DFT results

Q: What does rev-vdW-DF2 give for one Ti atom replacing one Al atom 2.9 Å under the Al-terminated (100) face of NiAl?
A: The height of the titanium atom over the uppermost atoms of the pristine surface is -2.82 Å, the Ti displacement from the ideal lattice site is 0.03 Å, the nearest-neighbor Ti–Ni distance is 2.51 Å, the nearest-neighbor Ti–Al distance is 2.89 Å, the Ti Bader charge is 1.24 e and the largest atomic displacement in the host lattice is 0.07 Å.